Task: estimate the r2SCAN+rVV10 result for monoclinic CaScCuTe3 (No. 11).
Answer: energy of formation -1.25 eV per atom

Q: What does MACE-MPA-0 (machine-learned potential) give for monoclinic SrGeAs2O8 (No. 12)?
A: The energy of formation is -1.86 eV per atom.

Q: What does BEEF-vdW give for monoclinic WHf2S2Se4 (No. 5)?
A: The energy of formation is -0.99 eV per atom.

Task: estimate the HSE06 result for orthorhombic Pt2Au (No. 71) (remark: doubtful: it includes the strain energy of another functional's geometry).
Answer: energy of formation 0.08 eV per atom

Q: What does revTPSS give for tetragonal Rh4CuAl5 (No. 123) (remark: doubtful: it includes the strain energy of another functional's geometry)?
A: The energy of formation is -0.91 eV per atom.

Task: estimate the PET-OMat-S (machine-learned potential) result for orthorhombic MoNi3 (No. 47).
Answer: energy of formation -0.02 eV per atom

Task: estimate the r2SCAN+D3(BJ)-ATM result for SrSc2O4 (Pnma).
Answer: energy of formation -3.71 eV per atom

Task: estimate the vdW-DF-cx result for Ag2AuCu5 (Cmmm) (remark: doubtful: it includes the strain energy of another functional's geometry).
Answer: energy of formation 0.05 eV per atom

Task: estimate the rVV10 result for Hf2Sn3S4Se6 (P3m1).
Answer: energy of formation -0.80 eV per atom

Q: What does LDA give for trigonal HfMo3S6Te2 (No. 156) (remark: doubtful: it includes the strain energy of another functional's geometry)?
A: The energy of formation is -0.93 eV per atom.

Task: estimate the PET-OMAD-S (machine-learned potential) result for trigonal MgZn3Se3Te (No. 156).
Answer: energy of formation -0.72 eV per atom

Q: What does vdW-DF-cx give for cubic LaYRu4 (No. 216) (remark: doubtful: it includes the strain energy of another functional's geometry)?
A: The energy of formation is -0.17 eV per atom.